DFT results

compound; symmetry; functional; result
monoclinic NaFeMo₂O₈; C2/c, monoclinic; r2SCAN+U; "band gap pressure coefficient -27.1 meV/GPa; calculated band gap volume deformation potential 0.90 eV; calculated rate of change of the minimum vertical gap with the natural logarithm of volume 0.85 eV; logarithmic derivative of the magnetic moment with respect to volume 0.02; bulk modulus of elasticity 33.4 GPa"
scheelite-type LaAsO₄; -; r²SCAN; "band gap pressure coefficient 42.3 meV/GPa; calculated band gap volume deformation potential -5.79 eV; calculated rate of change of the minimum vertical gap with the natural logarithm of volume -5.79 eV; bulk modulus of elasticity 137 GPa"
skutterudite IrP₃; -; r²SCAN; "band gap pressure coefficient -9.4 meV/GPa; calculated band gap volume deformation potential 1.72 eV; calculated rate of change of the minimum vertical gap with the natural logarithm of volume 1.50 eV; bulk modulus of elasticity 183 GPa"
triclinic Cu₂C₄N₂H₄SI₂; P1̄, triclinic; r2SCAN+rVV10; "band gap pressure coefficient 29.7 meV/GPa; calculated band gap volume deformation potential -0.51 eV; calculated rate of change of the minimum vertical gap with the natural logarithm of volume -0.64 eV; bulk modulus of elasticity 17.3 GPa"
Na4FeO3; Cc; r2SCAN+U; "band gap pressure coefficient 42.4 meV/GPa; calculated band gap volume deformation potential -2.13 eV; calculated rate of change of the minimum vertical gap with the natural logarithm of volume -2.15 eV; logarithmic derivative of the magnetic moment with respect to volume 0.05; bulk modulus of elasticity 50.3 GPa"
triclinic Fe₅Nb(PO₄)₆; P1, triclinic; r2SCAN+U; "band gap pressure coefficient -30.3 meV/GPa; calculated band gap volume deformation potential 4.04 eV; calculated rate of change of the minimum vertical gap with the natural logarithm of volume 4.14 eV; logarithmic derivative of the magnetic moment with respect to volume 0.00; bulk modulus of elasticity 133 GPa"
Sr3(BO3)2; R-3c; r²SCAN; "band gap pressure coefficient 93.5 meV/GPa; calculated band gap volume deformation potential -6.51 eV; calculated rate of change of the minimum vertical gap with the natural logarithm of volume -7.00 eV; bulk modulus of elasticity 69.6 GPa"
cubic perovskite CsMgF₃; -; r²SCAN; "band gap pressure coefficient 99.4 meV/GPa; calculated band gap volume deformation potential -7.25 eV; calculated rate of change of the minimum vertical gap with the natural logarithm of volume -7.25 eV; bulk modulus of elasticity 72.9 GPa"